Simulation summary

| Formula | Symmetry | System | Method | Density of states N(E) averaged over approximately EF ± 0.4 eV [states/eV per atom] |
|---|---|---|---|---|
| Al1 O6 Sr2 Zr1 | Fm-3m, cubic | Mo_Zr defect, 1 in 4 | PBEsol | 0.343 |